At the r2SCAN+rVV10 level, Sn2Ge3Te5 in R3m shows a formation energy from the elements of -0.13 eV/atom.
According to r2SCAN, intermetallic SrHf15Ti16Al16 in P-3m1 has a formation energy from the elements of -0.28 eV/atom.
According to r2SCAN, the cobalt manganese rhodium sulfide Co8MnRh15S32 in R-3m has a formation energy from the elements of -0.62 eV/atom.
At the r2SCAN level, intermetallic Ca3Ag2Ga9 in Pmmn shows a formation energy from the elements of -0.43 eV/atom.
According to r2SCAN, the lithium tin telluride LiSnTe2 in R-3m has a formation energy from the elements of -0.56 eV/atom.
At the r2SCAN level, InLiSi2O6 pyroxene shows a formation energy from the elements of -2.66 eV/atom.
At the r2SCAN level, Cu2CdIn2Se5 in Cm shows a formation energy from the elements of -0.59 eV/atom.
According to r2SCAN+rVV10, Ba3Rh4Ge16 in I4/mmm has a formation energy from the elements of -0.43 eV/atom.
At the r2SCAN+rVV10 level, intermetallic Hf4ZnGa10Al in P4mm shows a formation energy from the elements of -0.42 eV/atom.
According to r2SCAN+U, olivine Mn2GeO4 has a formation energy from the elements of -2.01 eV/atom.
According to r2SCAN, the lithium vanadium nitride LiV2N3 in Cmcm has a formation energy from the elements of -1.13 eV/atom.
According to r2SCAN, the magnesium niobium oxide Mg3Nb2O8 in C2/m has a formation energy from the elements of -2.95 eV/atom.
At the r2SCAN level, the rubidium thallium selenide RbTlSe3 in Cmc21 shows a formation energy from the elements of -0.62 eV/atom.
According to r2SCAN, Ba2YB2O6Cl in P21/m has a formation energy from the elements of -3.20 eV/atom.
According to r2SCAN, intermetallic ScRuAl in P-6m2 has a formation energy from the elements of -0.50 eV/atom.
According to r2SCAN, InTbGe2O7 in C2/c has a formation energy from the elements of -2.33 eV/atom.